| Compound | Case | Method | Remark | Result |
|---|---|---|---|---|
| loss of one H atom from adsorbed BHCl2 to the Rh(100) surface, leaving BCl2* and H* | - | optB88-vdW//rev-vdW-DF2 | not checked against measurements | reaction energy relative to isolated adsorbed species, without coadsorbate interactions -0.27 eV |
| α-cristobalite SiO2(101) surface with 4.9 single silanols/nm² | etch step (*NH)SiF(CH3)2 + HCl(g) → *NH2 + SiClF(CH3)2(g) (HCl breaking the last Si-N back bond), simulation cell of 1.63 nm² | rev-vdW-DF2//r²SCAN+rVV10 | not checked against measurements | ΔE_rxn with reactants and products at infinite separation -0.12 eV; reaction energy before product desorption (relative to isolated reactants) -0.56 eV; desorption energy E_des of the volatile product 0.44 eV |
| CNH2* → NH2* + C* over the Mo/Si-terminated tetragonal MoSi2(110) surface | - | RPBE//rev-vdW-DF2 | not checked against measurements | reaction energy relative to isolated adsorbed species, without coadsorbate interactions -0.24 eV |
| CoCl2* ⟶ CoCl* + Cl* on a 9.0 nm⁻² Cl-precovered, Si-terminated CoSi2(111) surface | in-plane cell area 1.12 nm² | r²SCAN+rVV10//rev-vdW-DF2 | this method puts whole depositions too far uphill; the surface itself rearranges; the layer rearranges into a higher form than its reference, and a lower one may exist; an adsorbed state may be short-lived; may include a further rebuilding of the surface | reaction energy relative to isolated adsorbed species, without coadsorbate interactions -0.37 eV |
| reaction HfCpN* → Hf(Cp)* + N* on Hf/N-terminated HfN(100) | - | optB88-vdW//rev-vdW-DF2 | this method puts whole depositions too far uphill | reaction energy relative to isolated adsorbed species, without coadsorbate interactions 2.46 eV |
| surface reaction Ir(cyclo[CCHCHCHCH])(C2H4)2_ads → Ir(C2H4)2_ads + cyclo[CCHCHCHCH]_ads on Ir(100) | - | r²SCAN+rVV10//rev-vdW-DF2 | this method puts whole depositions too far uphill; an adsorbate's ring lies on the surface, and has nearly left its metal; a bond is so stretched that an adsorbate may be little more than its pieces | reaction energy relative to isolated adsorbed species, without coadsorbate interactions -0.13 eV |
| reaction Ti(N(CH3)2)4* → Ti(CH3NCH2)(N(CH3)2)3* + H* on Si/Ti-terminated Ti5Si3(0001) | - | r²SCAN+rVV10//rev-vdW-DF2 | this method puts whole depositions too far uphill; run without spin, with rev-vdW-DF2's change with spin added; the program warned about an electronic state | reaction energy relative to isolated adsorbed species, without coadsorbate interactions -1.13 eV |
| Si3H8* → SiH3SiH2* + SiH3* on the (111) face of NiSi, Ni/Si-terminated, with 6.9 Cl nm⁻² preadsorbed | in-plane cell area 1.16 nm² | optB88-vdW//rev-vdW-DF2 | not checked against measurements; an adsorbed state may be short-lived | reaction energy relative to isolated adsorbed species, without coadsorbate interactions -0.55 eV |
| a-Ta3N5 | reaction Ta-N + H2 → Ta-H + H-N of one molecule with one Ta-N bond, arithmetic mean across 3 typical bonds | r²SCAN on r²SCAN+rVV10 geometries | the same calculation in r2SCAN+rVV10 missed its lab check on reaction energies; a learned potential made the glass; the search is unsure in glasses with a metal; many such bonds gave no path; at some sites the attacked bond doesn't fully break | reaction energy relative to the gas-phase molecule and the pristine glass (negative = exothermic) 0.93 eV |
| hydroxylated monoclinic HfO2(-111), with 2.3 terminal OH and 2.3 bridging OH per nm² | reaction O-H* + GeF4 → O-GeF3* + HF (first ligand exchange), in-plane supercell area of 1.31 nm² | HSE06-D3(BJ)//r²SCAN+rVV10 | not checked against measurements | reaction energy with reactants and products at infinite separation -1.85 eV; reaction energy ΔE_r before product desorption, referenced to the separated reactants -2.51 eV; volatile by-product desorption energy 0.67 eV |
| Ge(100)-(2×1), with one H on each dimer atom | etch step (*Ge)2(*GeH)Ge• + F2(g) → (*Ge)2(*GeH)GeF + F(g) (the dangling bond taking F from F2), 1.28 nm² cell | HSE06-D3(BJ)//r²SCAN+rVV10 with a ωB97M-V cluster correction | not checked against measurements; other bonds change too | ΔE_rxn with reactants and products at infinite separation -3.31 eV; reaction energy before product desorption (relative to isolated reactants) -6.61 eV; desorption energy E_des of the volatile product 3.30 eV |
| surface reaction CH2C(CH)NH2* → CH2C(CH)NH* + H* over θ-CuAl2(101) (Al/Cu termination) | - | optB88-vdW//rev-vdW-DF2 | not checked against measurements; the surface itself rearranges; a pose that displaces a surface atom is lower | reaction energy relative to isolated adsorbed species, without coadsorbate interactions -0.06 eV |
| B/P co-doped amorphous silica (3 B and 2 P per 14 Si, Si28B6P4O75 supercell) | reaction P-O + H2S → P-SH + H-O of one molecule with one P-O bond, local environment of one typical 1.56 Å bond: 4 O around the attacked P, 1 P and 1 Si around the departing O, with a 134° bond angle at the latter | r²SCAN+rVV10 | this method missed its lab check on reaction energies; the glass is a bond-switching model | reaction energy relative to the gas-phase molecule and the pristine glass (negative = exothermic) 0.68 eV |
| the reaction AlH2(EtCp)* → AlH(EtCp)* + H* on Al-terminated NiAl(100) | - | rev-vdW-DF2 | this method puts whole depositions too far uphill; an adsorbate's ring lies on the surface, and has nearly left its metal | reaction energy relative to isolated adsorbed species, without coadsorbate interactions -0.08 eV |
| β-phase Si3N4 (10-10) surface functionalized with NH2 at 4.5 groups/nm² and NH at 4.5 groups/nm² | etch step (*N)3Si(NH2) + HCl(g) → (*N)3SiCl + NH3(g) (HCl replacing NH2), simulation cell of 1.32 nm² | RPBE//r²SCAN+rVV10 | not checked against measurements | ΔE_rxn with reactants and products at infinite separation -0.27 eV; reaction energy before product desorption (relative to isolated reactants) -0.35 eV; desorption energy E_des of the volatile product 0.08 eV |
| bare (10-10)-oriented wurtzite ZnO substrate | reaction ZnEt* → Zn* + Et* (further dissociation; following ZnEt2 → ZnEt* + Et*; the grafted Zn is bonded to one O of the surface), A = 1.34 nm² per surface cell | HSE06-D3(BJ)//r²SCAN+rVV10 | not checked against measurements | Δ_rE 2.24 eV; ΔE_r (product at best site found) 1.33 eV |
| reaction Ru(hfac)2(CO)2* → Ru(hfac)(CO)2* + hfac* on Ru(0001) | hfac: hexafluoroacetylacetonate | rev-vdW-DF2 | this method puts whole depositions too far uphill | reaction energy relative to isolated adsorbed species, without coadsorbate interactions -1.68 eV |
| hydrogenated amorphous carbon (a-C:H) with 36% H (modelled as C96H54) | reaction C=C + HCl → C(Cl)-CH of one molecule with one C=C bond, at one 1.34 Å bond picked for a low transition state, with the attacked C bonded to 3 C, and the double bond's other C to 1 H and 2 C at angles of 110° and 126° to the bond | PBE0-D3(BJ) on r²SCAN+rVV10 geometries | the same calculation in r2SCAN+rVV10 missed its lab check on reaction energies; the glass is a bond-switching model | reaction energy relative to the gas-phase molecule and the pristine glass (negative = exothermic) -0.53 eV |
| the reaction RuCl4* → RuCl3* + Cl* on Al/Ru-terminated RuAl(110) | - | optB88-vdW//rev-vdW-DF2 | this method puts whole depositions too far uphill | reaction energy relative to isolated adsorbed species, without coadsorbate interactions 0.38 eV |
| surface reaction CH2CHCH(ads) + O(ads) → CHCHCH(ads) + OH(ads) on Pt(111) | - | r²SCAN+rVV10//rev-vdW-DF2 | not checked against measurements | reaction energy relative to isolated adsorbed species, without coadsorbate interactions 0.14 eV |
| reaction MoH(NH3)Cp2* → Mo(NH3)Cp2* + H* on Mo/N-terminated β-Mo2N(001) | - | optB88-vdW//rev-vdW-DF2 | this method puts whole depositions too far uphill; an adsorbate's ring lies on the surface, and has nearly left its metal | reaction energy relative to isolated adsorbed species, without coadsorbate interactions 0.02 eV |
| cyclo[CCCHCHCHCH]* → cyclo[CCCCHCHCH]* + H* on the Si/Ti-terminated C54-TiSi2(131) surface (axes a < b < c) | - | RPBE//rev-vdW-DF2 | not checked against measurements | reaction energy relative to isolated adsorbed species, without coadsorbate interactions 0.71 eV |
| the reaction Al(N(CH3)2)(Cp)* → Al(N(CH3)2)* + (Cp)* on Al-terminated D023-ZrAl3(110) | - | r²SCAN+rVV10//rev-vdW-DF2 | this method puts whole depositions too far uphill | reaction energy relative to isolated adsorbed species, without coadsorbate interactions 0.43 eV |
| CuCl(110) | ligand transfer Cl* + BBr3 → Br* + BClBr2, which hands Br to a top Cu atom (originally bonded to 3 Cl), surface area of 1.60 nm² per cell | HSE06-D3(BJ)//r²SCAN+rVV10 | not checked against measurements; the ligand ends on another atom; the whole slab distorted, so it may not be the real surface | ΔE (separated reactants → separated products) -0.19 eV |
| bond-breaking step CH3CH2I* → CH2CH2I* + H* on bromine-precovered molybdenum (110), 5.3 Br nm⁻² | in-plane cell area 1.12 nm² | optB88-vdW//rev-vdW-DF2 | not checked against measurements; the layer rearranges into a higher form than its reference, and a lower one may exist; an adsorbed state may be short-lived | reaction energy relative to isolated adsorbed species, without coadsorbate interactions 0.17 eV |
| Si3H8* decomposition to SiH3SiH2* and SiH3* over the Si-terminated (210) facet of HfSi (lattice parameters ordered b < c < a) | - | r²SCAN+rVV10//rev-vdW-DF2 | not checked against measurements; an adsorbate has partly split | reaction energy relative to isolated adsorbed species, without coadsorbate interactions -0.70 eV |
| clean strained Si(001)-(2×1), ε_∥ = +3.0% | reaction Sb (adatom) + Si (top layer) → Sb (top layer) + Si (adatom) (an adatom's exchange into the top layer), A = 2.51 nm² per surface cell | HSE06-D3(BJ)//r²SCAN+rVV10 | not checked against measurements; a bare dimer is flat rather than buckled in some state; a structure isn't fully relaxed; its electronic state is in doubt; on this stretched face a flat dimer may be lower | Δ_rE -0.12 eV |
| cyclo[C(CH3)(SiI2)CHCHCHCH](ads) → MeCp(ads) + SiI2(ads) on ZrSi2(021) with Si termination (c < a < b setting) | - | RPBE//rev-vdW-DF2 | not checked against measurements | reaction energy relative to isolated adsorbed species, without coadsorbate interactions -1.19 eV |
| Si(110):H (1 H per top Si) | etch step (*Si)Si(OH)3 + H2O(g) + H2O(g) → *SiH + H2O(g) + Si(OH)4(g) (H2O breaking the last Si-Si back bond, with a second H2O as the proton's relay; once the site has reacted with 2 H2O), simulation cell of 1.25 nm² | HSE06-D3(BJ)//r²SCAN+rVV10 with a CCSD(T) cluster correction | not checked against measurements; may include the relief of strain in an etched pit | ΔE_rxn with reactants and products at infinite separation -2.45 eV; reaction energy before product desorption (relative to isolated reactants) -3.15 eV; energy cost of releasing both volatile products from the surface into the gas phase 0.70 eV |
| the reaction CHC(C)CHCHC* → CHCCHCHC* + C* on Al-terminated Ni2Al3(10-11) | - | r²SCAN+rVV10//rev-vdW-DF2 | not checked against measurements | reaction energy relative to isolated adsorbed species, without coadsorbate interactions -0.92 eV |
| otherwise H-covered diamond(111) | reaction NH2* → NH* + H* (decomposition of an adsorbed fragment; the group's H moves to a surface C atom that is two bonds from its site) at two neighbouring top atoms (C-NH2 and bare C), 0.88 nm² cell | RPBE//r²SCAN+rVV10 | not checked against measurements | E_rxn 0.05 eV |
| reaction SiH3Cl* → SiH2Cl* + H* on Si-terminated IrSi(011) (axes b < a < c) precovered with 4.4 PF3 per nm² | in-plane cell area 1.57 nm² | r²SCAN+rVV10//rev-vdW-DF2 | not checked against measurements | reaction energy relative to isolated adsorbed species, without coadsorbate interactions -1.02 eV |